Simulation summary

| formula | symmetry | case | method | electron work function [eV] |
|---|---|---|---|---|
| 1T-TiSe2 | P-3m1 | (0001) surface | r2SCAN+D4 | 5.5 |
| SnBa6O2 (11-1) surface | C2/m | - | r2SCAN+rVV10 | 2.4 |
| InAuPd2 (112) surface | I4/mmm | - | r2SCAN | 4.7 |
| Tc2VGe (110) surface | Fm-3m | - | r2SCAN+rVV10 | 4.5 |
| Tc3PaB2 (11-20) surface | P6/mmm | - | r2SCAN | 3.9 |
| BiZrTh (001) surface | I4/mmm | - | r2SCAN+rVV10 | 2.7 |
| Pd35Hf7Te12 (001) surface | I4/mmm | - | r2SCAN | 4.5 |
| IrMo3 (111) surface | Pm-3n | - | r2SCAN | 4.3 |
| Re3Nb2Ta (12-32) surface | P-3m1 | - | r2SCAN | 4.0 |
| AlZnTi2 (203) surface | P4/mmm | - | PBEsol | 4.2 |
| Sn2PbZr2Y3 (201) surface | Cmcm | - | r2SCAN | 3.4 |
| Sc2TlB3 | P-3m1 | (0001) surface | r2SCAN | 4.4 |
| Zr3Sn | Pm-3m | (221) surface | r2SCAN | 3.7 |
| WB4 (10-11) surface | R-3m | - | r2SCAN+rVV10 | 5.7 |
| Ir2HgSe4 (001) surface | P21/m | - | r2SCAN | 5.1 |
| CsIn2GaTh3Te3 | C2/m | (001) surface | r2SCAN+rVV10 | 1.1 |